compound, symmetry, case, method, remark, formation energy with Fermi level in mid gap [eV]
Sr2InTaO6, P21/c, "Sn on In's site, in the growth that favours it most", r2SCAN with HSE06 band edges, further charges may be stable, -0.55